Relaxed structures from a DFT study of Si on Ga's site at the Ga core of the perfect 60° dislocation in GaP (F-43m)

They can include metastable forms and reference structures, such as a clean host or a free molecule. Learned potentials proposed many of the starting structures, and made any amorphous part.

The defect in the dipole's cell (Ga287P288Si, charge +1), relaxed in r2SCAN:
576
Lattice="18.2202 -18.9769 -0.8794 21.7806 18.9769 0.4988 0 0 15.4207" pbc="T T T"
P 23.867 -0.412 -0.21
P 22.122 -3.562 0.005
Ga 17.618 -2.766 -0.013
Ga 24.336 -2.758 0.01
P 20.069 -6.719 0.146
Ga 22.285 -5.932 0.127
P 15.47 -3.604 0.069
P 19.86 -16.209 0.189
Ga 15.531 -15.403 0.241
Ga 22.15 -15.412 0.19
P 22.303 -13.039 0.217
Ga 24.576 -12.28 0.236
Ga 17.876 -12.242 0.243
P 17.91 -9.883 0.245
P 24.623 -9.881 0.215
Ga 20.126 -9.085 0.204
P 26.877 -6.652 0.193
Ga 15.637 -5.95 0.202
P 29.154 -3.301 0.183
P 15.658 -13.05 0.299
Ga 26.876 -9.08 0.255
Ga 29.129 -5.774 0.257
P 10.659 -0.658 0.265
Ga 13.531 -9.114 0.357
P 13.471 -6.789 0.36
Ga 11.184 -2.927 0.386
P 11.333 -9.891 0.48
Ga 31.583 -2.657 0.488
Ga 9.107 -6.13 0.587
P 38.893 -0.419 0.634
P 6.884 -6.785 0.692
P 9.095 -3.843 0.707
Ga 34.602 0.454 0.676
Ga 4.981 -2.751 0.842
P 32.256 -0.276 0.755
P 35.083 2.776 0.792
Ga 30.916 3.824 0.933
Ga 33.131 6.779 0.915
P 5.519 -0.432 1.035
Ga 7.87 0.297 1.045
Ga 1.179 0.424 1.009
P 30.908 6.111 1.024
P 8.491 2.629 1.107
P 28.758 3.034 1.126
Ga 28.668 9.88 1.121
Ga 10.912 3.315 1.232
P 10.881 5.773 1.213
Ga 26.495 6.809 1.194
P 13.132 9.083 1.234
P 26.463 9.131 1.214
P 24.337 5.952 1.307
Ga 13.125 6.655 1.283
P 19.873 9.082 1.33
Ga 15.386 9.875 1.303
Ga 22.088 9.887 1.306
P 22.145 12.248 1.335
P 15.449 12.272 1.308
Ga 24.362 13.065 1.296
P 15.622 2.728 1.412
Ga 17.835 3.545 1.44
Ga 24.459 3.605 1.365
P 17.693 5.917 1.36
Ga 19.909 6.715 1.356
Ga 17.721 13.034 1.352
P 17.915 15.406 1.411
P 24.532 15.421 1.374
Ga 20.206 16.214 1.419
P 13.863 -0.511 1.498
P 22.315 2.753 1.454
Ga 16.012 0.37 1.595
P 20.53 -0.421 1.682
P 27.215 -0.336 1.733
Ga 22.696 0.408 1.669
P 18.758 -3.572 1.936
Ga 20.944 -2.769 1.903
Ga 29.105 0.905 1.907
P 25.574 -3.509 1.982
Ga 14.347 -2.809 1.978
Ga 27.828 -2.67 2.046
Ga 18.801 -15.401 2.126
Ga 21.2 -12.243 2.146
P 21.246 -9.871 2.134
Ga 23.486 -9.089 2.132
P 16.745 -6.742 2.13
P 23.449 -6.705 2.071
Ga 18.935 -5.932 2.065
Ga 25.685 -5.898 2.097
P 16.551 -16.227 2.158
P 18.958 -13.038 2.164
Ga 14.601 -12.243 2.241
P 27.997 -9.92 2.201
Ga 16.81 -9.094 2.177
P 30.263 -6.621 2.215
P 14.612 -9.904 2.27
Ga 12.373 -6.028 2.304
P 12.255 -3.71 2.292
Ga 10.23 -9.154 2.429
Ga 32.551 -5.895 2.35
P 32.709 -3.499 2.402
P 10.203 -6.852 2.488
Ga 35.064 -2.755 2.464
Ga 5.844 -5.969 2.643
P 35.583 -0.417 2.585
Ga 37.879 0.409 2.573
Si 31.395 0.735 2.625
P 5.93 -3.632 2.745
Ga 8.142 -2.972 2.675
Ga 34.131 3.637 2.741
P 31.901 2.924 2.839
P 34.168 5.963 2.825
P 2.206 -0.4 2.932
P 8.761 -0.705 2.997
Ga 4.502 0.41 2.961
P 5.014 2.749 2.995
Ga 7.367 3.472 3.03
Ga 29.803 6.842 2.969
P 29.776 9.145 3.027
Ga 27.637 3.777 3.077
P 7.467 5.871 3.05
P 27.608 6.081 3.108
Ga 9.752 6.622 3.121
Ga 12.007 9.916 3.142
P 12.172 2.61 3.197
P 14.303 5.887 3.233
Ga 23.226 6.741 3.239
P 16.517 9.083 3.24
P 23.184 9.094 3.226
Ga 25.377 9.912 3.158
P 25.412 12.252 3.207
Ga 12.619 0.239 3.316
P 25.57 2.806 3.299
Ga 14.407 3.494 3.3
P 21.037 5.924 3.288
Ga 16.54 6.698 3.275
Ga 18.757 9.869 3.258
P 18.823 12.241 3.276
Ga 21.065 13.042 3.272
P 21.259 15.406 3.337
Ga 23.509 16.239 3.318
P 19.001 2.751 3.392
Ga 21.185 3.564 3.367
P 17.194 -0.426 3.569
P 23.862 -0.412 3.633
Ga 19.366 0.396 3.569
Ga 25.991 0.488 3.601
Ga 17.618 -2.766 3.842
P 15.469 -3.606 3.924
P 22.121 -3.563 3.86
Ga 24.334 -2.757 3.867
P 19.859 -16.209 4.046
Ga 22.15 -15.412 4.046
P 20.068 -6.72 4.001
P 26.876 -6.653 4.048
Ga 22.285 -5.932 3.983
P 29.151 -3.305 4.039
Ga 15.523 -15.406 4.098
P 22.302 -13.039 4.073
Ga 24.575 -12.28 4.091
Ga 17.874 -12.244 4.098
P 17.909 -9.884 4.1
P 24.622 -9.882 4.07
Ga 20.125 -9.086 4.058
Ga 26.876 -9.08 4.11
Ga 15.636 -5.952 4.057
Ga 29.127 -5.776 4.114
P 10.659 -0.658 4.121
P 15.655 -13.052 4.156
Ga 13.528 -9.118 4.212
P 13.47 -6.792 4.215
Ga 11.184 -2.927 4.242
P 11.33 -9.898 4.333
Ga 31.579 -2.644 4.298
Ga 9.107 -6.13 4.442
P 6.884 -6.785 4.547
P 38.895 -0.42 4.492
P 32.195 -0.271 4.476
Ga 34.572 0.452 4.504
P 9.095 -3.843 4.563
Ga 4.981 -2.751 4.698
P 35.071 2.772 4.66
Ga 30.892 3.795 4.831
Ga 33.124 6.769 4.776
P 5.519 -0.432 4.891
Ga 7.87 0.297 4.9
Ga 1.18 0.423 4.866
P 30.902 6.09 4.861
P 8.491 2.63 4.963
P 28.744 2.984 4.964
Ga 28.668 9.881 4.977
Ga 10.912 3.315 5.088
P 10.882 5.773 5.068
Ga 13.125 6.655 5.139
Ga 26.494 6.812 5.054
P 13.132 9.083 5.09
P 26.462 9.133 5.071
Ga 24.457 3.604 5.224
P 17.693 5.917 5.216
P 24.336 5.952 5.163
Ga 19.909 6.715 5.212
P 19.873 9.082 5.186
Ga 15.386 9.876 5.16
Ga 22.089 9.887 5.162
P 22.145 12.248 5.191
P 15.448 12.274 5.164
Ga 17.721 13.034 5.206
Ga 24.362 13.065 5.151
P 24.532 15.421 5.23
P 15.622 2.728 5.267
P 22.313 2.753 5.309
Ga 17.835 3.545 5.296
P 17.914 15.405 5.267
Ga 20.205 16.214 5.274
P 13.863 -0.512 5.353
Ga 16.012 0.37 5.45
P 20.529 -0.421 5.535
Ga 22.696 0.407 5.52
P 27.152 -0.346 5.578
P 18.758 -3.571 5.791
P 25.57 -3.516 5.838
Ga 14.346 -2.81 5.833
Ga 20.943 -2.769 5.758
P 23.446 -6.708 5.926
Ga 18.936 -5.93 5.92
Ga 27.82 -2.665 5.903
Ga 29.043 0.869 5.866
P 16.544 -16.229 6.013
Ga 18.795 -15.403 5.98
P 18.955 -13.04 6.019
Ga 21.198 -12.245 6
P 21.244 -9.873 5.989
Ga 16.813 -9.09 6.032
Ga 23.484 -9.092 5.988
P 16.746 -6.739 5.985
Ga 25.681 -5.902 5.953
Ga 14.606 -12.233 6.099
P 14.616 -9.896 6.126
P 27.997 -9.918 6.056
P 30.263 -6.616 6.07
P 12.255 -3.711 6.147
Ga 12.373 -6.03 6.159
Ga 32.547 -5.871 6.197
P 32.696 -3.466 6.241
Ga 10.229 -9.158 6.284
P 10.202 -6.855 6.342
Ga 35.053 -2.748 6.314
P 35.549 -0.411 6.426
Ga 37.855 0.409 6.419
Ga 5.844 -5.969 6.499
Ga 8.142 -2.972 6.53
Ga 31.342 0.717 6.535
P 5.93 -3.632 6.601
Ga 34.113 3.656 6.609
P 31.91 2.971 6.716
P 34.18 5.979 6.684
P 2.205 -0.4 6.788
Ga 4.501 0.41 6.817
Ga 29.808 6.828 6.819
P 8.761 -0.706 6.853
P 5.014 2.749 6.851
Ga 7.367 3.473 6.885
Ga 27.645 3.759 6.922
P 7.468 5.872 6.905
P 29.777 9.136 6.877
P 27.612 6.067 6.958
Ga 9.752 6.623 6.976
Ga 12.007 9.92 6.998
Ga 25.377 9.913 7.015
P 12.173 2.61 7.053
P 14.303 5.887 7.089
P 21.037 5.924 7.144
Ga 16.54 6.699 7.131
Ga 23.226 6.741 7.095
P 16.517 9.084 7.096
P 23.184 9.094 7.082
Ga 18.757 9.87 7.114
P 18.821 12.242 7.132
P 25.412 12.252 7.063
Ga 21.064 13.043 7.128
Ga 12.619 0.239 7.171
P 19.001 2.751 7.247
P 25.569 2.802 7.155
Ga 14.408 3.495 7.155
Ga 21.185 3.563 7.223
P 21.257 15.406 7.193
Ga 23.508 16.238 7.173
P 17.195 -0.425 7.424
Ga 19.367 0.397 7.424
P 23.843 -0.417 7.493
Ga 25.967 0.479 7.457
P 22.118 -3.566 7.715
Ga 17.618 -2.766 7.697
Ga 24.331 -2.76 7.722
Ga 22.283 -5.934 7.838
P 15.469 -3.604 7.779
P 19.856 -16.21 7.9
Ga 22.147 -15.413 7.9
P 22.301 -13.04 7.928
Ga 24.575 -12.28 7.946
P 24.622 -9.882 7.925
Ga 20.124 -9.087 7.914
P 20.067 -6.721 7.856
P 26.877 -6.652 7.904
Ga 15.637 -5.95 7.913
P 29.16 -3.297 7.894
Ga 15.514 -15.411 7.954
P 15.656 -13.055 8.011
Ga 17.873 -12.245 7.954
P 17.908 -9.885 7.955
Ga 26.876 -9.079 7.965
Ga 29.127 -5.765 7.969
P 10.66 -0.658 7.977
Ga 13.529 -9.115 8.068
P 13.471 -6.789 8.07
Ga 11.184 -2.927 8.096
P 11.331 -9.892 8.19
Ga 31.607 -2.634 8.179
Ga 9.107 -6.131 8.296
P 38.88 -0.417 8.341
P 6.885 -6.789 8.4
P 9.095 -3.844 8.417
P 32.246 -0.312 8.401
Ga 34.559 0.433 8.377
P 35.069 2.762 8.512
Ga 4.981 -2.751 8.553
Ga 33.124 6.776 8.632
P 5.519 -0.433 8.747
Ga 1.17 0.424 8.717
Ga 30.905 3.817 8.676
P 30.9 6.109 8.728
Ga 7.87 0.297 8.756
P 8.491 2.63 8.818
P 28.752 2.999 8.822
Ga 28.67 9.876 8.828
Ga 10.912 3.316 8.943
P 10.882 5.774 8.923
Ga 26.499 6.805 8.905
P 13.132 9.086 8.945
P 26.464 9.128 8.924
P 24.338 5.951 9.017
Ga 13.125 6.657 8.994
P 19.873 9.083 9.042
Ga 15.384 9.885 9.011
Ga 22.089 9.887 9.017
P 22.144 12.248 9.046
P 15.443 12.285 9.014
Ga 24.362 13.065 9.007
P 15.623 2.729 9.123
Ga 24.459 3.603 9.078
P 17.694 5.919 9.071
Ga 19.91 6.715 9.068
Ga 17.717 13.04 9.06
P 17.907 15.411 9.119
P 24.531 15.421 9.086
Ga 20.198 16.216 9.128
P 13.865 -0.511 9.208
P 22.314 2.753 9.165
Ga 17.836 3.546 9.152
Ga 16.014 0.371 9.306
P 20.524 -0.421 9.393
P 27.158 -0.34 9.423
Ga 22.689 0.407 9.379
P 18.757 -3.571 9.647
Ga 20.943 -2.769 9.613
P 25.57 -3.515 9.692
Ga 14.347 -2.809 9.688
Ga 27.82 -2.659 9.748
Ga 29.066 0.868 9.679
Ga 18.795 -15.403 9.835
P 21.245 -9.873 9.844
Ga 23.485 -9.091 9.843
P 16.746 -6.739 9.84
P 23.447 -6.708 9.781
Ga 18.936 -5.931 9.776
Ga 25.682 -5.9 9.807
P 16.545 -16.229 9.868
P 18.956 -13.04 9.874
Ga 21.198 -12.245 9.856
P 27.997 -9.918 9.911
Ga 16.813 -9.09 9.887
P 30.263 -6.616 9.925
Ga 14.605 -12.233 9.952
P 14.617 -9.896 9.981
Ga 12.373 -6.027 10.014
P 12.256 -3.71 10.002
Ga 10.23 -9.154 10.139
Ga 32.549 -5.881 10.062
P 32.705 -3.489 10.115
P 10.203 -6.852 10.198
Ga 35.055 -2.749 10.175
P 35.565 -0.414 10.293
Ga 37.859 0.408 10.282
Ga 5.845 -5.972 10.353
Ga 8.143 -2.973 10.385
Ga 31.357 0.697 10.387
P 5.931 -3.635 10.455
Ga 34.109 3.652 10.457
P 34.181 5.976 10.537
P 2.199 -0.399 10.64
P 31.907 2.964 10.565
P 8.761 -0.706 10.708
Ga 4.497 0.41 10.671
P 5.013 2.749 10.705
Ga 7.366 3.473 10.74
Ga 29.805 6.841 10.678
P 29.776 9.145 10.737
Ga 27.648 3.761 10.771
P 7.467 5.871 10.76
P 27.613 6.07 10.816
Ga 9.751 6.623 10.831
P 12.173 2.611 10.908
P 14.303 5.888 10.943
Ga 23.229 6.74 10.95
P 16.515 9.09 10.949
P 23.186 9.093 10.937
Ga 12.006 9.922 10.853
Ga 25.38 9.91 10.868
P 25.414 12.249 10.918
Ga 12.62 0.24 11.026
P 25.572 2.805 11.01
Ga 14.408 3.496 11.01
P 21.039 5.925 11
Ga 16.539 6.703 10.984
Ga 18.756 9.873 10.968
P 18.819 12.246 10.985
Ga 21.061 13.045 10.982
P 21.253 15.409 11.046
Ga 23.505 16.239 11.027
P 19.002 2.751 11.103
Ga 21.187 3.564 11.079
P 17.196 -0.425 11.281
P 23.849 -0.415 11.347
Ga 19.368 0.397 11.283
Ga 25.974 0.482 11.301
P 15.47 -3.604 11.634
P 22.119 -3.565 11.57
Ga 17.619 -2.765 11.553
Ga 24.333 -2.759 11.575
P 20.068 -6.721 11.711
Ga 22.284 -5.934 11.693
P 29.161 -3.296 11.745
P 19.858 -16.209 11.754
Ga 15.516 -15.41 11.807
Ga 22.149 -15.412 11.755
P 22.302 -13.039 11.783
Ga 24.575 -12.28 11.801
Ga 17.874 -12.245 11.808
P 17.909 -9.885 11.81
P 24.622 -9.882 11.78
Ga 20.125 -9.087 11.769
Ga 26.876 -9.078 11.82
P 26.878 -6.652 11.758
Ga 15.637 -5.95 11.768
Ga 29.128 -5.764 11.822
P 10.66 -0.658 11.831
P 15.657 -13.054 11.865
Ga 13.53 -9.114 11.922
P 13.471 -6.788 11.925
P 11.332 -9.891 12.044
Ga 11.184 -2.926 11.952
Ga 31.606 -2.634 12.036
Ga 9.107 -6.13 12.152
P 38.886 -0.418 12.201
Ga 34.557 0.434 12.231
P 6.885 -6.787 12.258
P 9.095 -3.844 12.273
P 32.241 -0.309 12.286
Ga 4.981 -2.751 12.407
P 35.07 2.763 12.364
Ga 30.911 3.818 12.515
Ga 33.126 6.777 12.482
P 5.518 -0.432 12.599
Ga 7.869 0.297 12.61
Ga 1.173 0.424 12.575
P 30.901 6.11 12.582
P 8.491 2.629 12.673
P 28.758 3 12.675
Ga 28.67 9.878 12.688
Ga 10.912 3.316 12.798
P 10.882 5.774 12.778
Ga 13.125 6.657 12.849
Ga 26.5 6.806 12.761
P 13.132 9.085 12.8
P 26.465 9.128 12.781
Ga 24.463 3.603 12.932
P 17.693 5.919 12.924
P 24.34 5.951 12.874
Ga 19.91 6.716 12.921
P 19.872 9.083 12.895
Ga 15.384 9.882 12.871
Ga 22.088 9.888 12.871
P 22.144 12.249 12.9
P 15.444 12.281 12.878
Ga 17.718 13.039 12.918
Ga 24.362 13.065 12.86
P 24.531 15.421 12.939
P 15.623 2.729 12.978
P 22.317 2.753 13.022
Ga 17.835 3.546 13.006
P 17.909 15.41 12.979
Ga 20.2 16.216 12.986
P 13.864 -0.511 13.063
Ga 16.012 0.371 13.161
Ga 22.701 0.408 13.237
P 20.533 -0.419 13.251
P 27.161 -0.342 13.275
P 18.759 -3.57 13.502
P 25.571 -3.515 13.546
Ga 14.347 -2.809 13.543
Ga 20.945 -2.768 13.469
Ga 29.062 0.872 13.532
P 23.447 -6.708 13.636
Ga 18.937 -5.93 13.631
Ga 27.821 -2.661 13.597
P 16.549 -16.228 13.722
Ga 18.799 -15.402 13.69
P 18.957 -13.039 13.729
Ga 21.199 -12.244 13.711
P 21.245 -9.873 13.699
Ga 16.814 -9.089 13.742
Ga 23.485 -9.091 13.698
P 16.747 -6.738 13.696
Ga 25.682 -5.901 13.661
Ga 14.608 -12.231 13.805
P 14.618 -9.895 13.836
P 27.997 -9.918 13.766
P 30.264 -6.616 13.779
Ga 12.373 -6.028 13.869
Ga 32.548 -5.878 13.924
P 12.256 -3.71 13.858
Ga 10.23 -9.155 13.994
P 32.701 -3.475 13.98
Ga 35.057 -2.75 14.034
P 10.203 -6.852 14.054
P 35.563 -0.413 14.15
Ga 37.864 0.409 14.139
Ga 5.844 -5.969 14.209
Ga 8.142 -2.972 14.24
P 5.93 -3.632 14.31
Ga 31.35 0.714 14.252
Ga 34.117 3.658 14.304
P 31.913 2.973 14.413
P 34.183 5.98 14.389
P 2.205 -0.4 14.496
Ga 4.501 0.41 14.526
Ga 29.809 6.835 14.534
P 8.761 -0.705 14.562
P 5.014 2.749 14.56
Ga 7.367 3.473 14.595
Ga 27.65 3.761 14.617
P 7.467 5.872 14.616
P 29.778 9.141 14.594
P 27.615 6.069 14.674
Ga 9.752 6.623 14.686
Ga 12.007 9.92 14.708
Ga 25.378 9.912 14.723
P 12.172 2.61 14.763
P 14.303 5.887 14.798
Ga 16.54 6.698 14.839
Ga 23.226 6.741 14.803
P 16.517 9.083 14.804
P 23.184 9.094 14.791
Ga 18.757 9.87 14.823
P 18.822 12.242 14.841
P 25.413 12.252 14.772
Ga 21.064 13.043 14.837
Ga 12.619 0.239 14.881
P 25.577 2.803 14.868
Ga 14.407 3.495 14.865
Ga 21.186 3.564 14.932
P 21.037 5.925 14.854
P 21.257 15.407 14.901
Ga 23.508 16.239 14.882
P 19.001 2.751 14.957
P 17.195 -0.425 15.135
Ga 19.367 0.397 15.136
Ga 25.997 0.483 15.164
